α-cristobalite SiO2(101) with 4.9 single silanols per nm², band of the bend of OH bonded to Si (mixed with the Si-O stretch of OH bonded to Si; the higher in wavenumber of 2 such; one mode per cell) at the reacting site before the step O-HfCl3* + iPrOH → O-HfCl2(OiPr)* + HCl (earlier: HfCl4 binds at O-H and loses Cl as HCl), 1.6 nm² cell / rev-vdW-DF2 (remark: such values missed their lab check in r2SCAN+rVV10) / harmonic vibrational frequency 895 1/cm